{"formula": "MgNi2Ta", "sg": "P4/mmm", "case": "Nb dopant on a Ta site, on 1 of 8 sublattice sites", "xc": "r2SCAN+SOC", "remark": "doubtful: it includes the strain energy of another functional's geometry", "substitution energy [eV]": 0.3}